Simulation summary

According to VASP (PBEsol, Makov-Payne), threefold-coordinated oxygen vacancy adjacent to Ti in HfO2 at Δμ(O) = −4.15 eV has a thermal trap depth of the first electron of 1.45 eV, an E_relax for the first trapped electron of 0.955 eV and an E_B of 0.485 eV.